crystal; system; theory; remark; O 1s binding energy shift without final-state effects, relative to the O average in the defect-free film [eV]; O 1s binding energy shift in the initial-state approximation, relative to the same atom without the defect [eV]
a-InGaZnO4; "O atom (bonded to 1 In, 2 Ga and 1 Zn; 2.65 Å from the defect) at an O vacancy holding one H (charge +1; as H on metal; the missing O was bonded to 3 In and 1 Zn; nearest metals Zn at 1.8 Å, In at 2.2 Å, In at 2.3 Å, In at 2.5 Å and Zn at 3.0 Å)"; r²SCAN; "not checked against measurements; a learned potential made the glass; without the cell's charged background, about 0.2 eV higher per unit of positive charge; with the core hole its sign may differ"; 0.73; 0.28